DFT results

Compound, Space group, Case, Theory, Result
YAl₃N₄, #8, -, HSE, calculated Eg (direct) 4.28 eV
cesium hexafluoroantimonate (CsSbF₆), #148, -, r²SCAN, high-frequency dielectric constant ε∞ (r2SCAN) 2.10
sodium cuprate(III) (NaCuO₂), #12, "V_{O}⁰, O-rich", r²SCAN, E_form 2.38 eV
thorium digermanide (ThGe₂), #65, (110) surface, GGA-PBEsol, workfunction 4.27 eV